Calculated properties

Compound; System; Functional; Remark; log₁₀(r(oxidised Mo)/r(SiO2)), T = 150 °C; log₁₀(r(oxidised Mo)/r(SiO2)), T = 250 °C; log₁₀(r(oxidised Mo)/r(SiO2)), T = 350 °C
amorphous MoO3 with 4.1 OH per nm² (a model of molybdenum's native oxide) versus amorphous SiO2 with 4.1 OH per nm²; "initial uptake of HfCl4 after the inhibitor 3-hexyne (100 Pa; a full layer wherever it stays), precursor at 10 Pa"; transition-state theory on r²SCAN+rVV10 (no better than guessing on published processes); "this method missed its lab check on sticking probabilities; first steps on ideal surfaces, not a film's selectivity; one patch of a glass that a learned potential made; the slab has a lower form; this approach missed its lab check on selectivity; uptake on oxidised Mo is rough"; 0.0; -0.3; -0.7